DFT results

| compound | symmetry | system | method | average distance between the defect F atom and 2 neighboring In atoms [Å] |
|---|---|---|---|---|
| bixbyite In2O3 | Ia-3 | interstitial F, charge 0, C1 symmetry | RPBE at r²SCAN's lattice | 2.170 |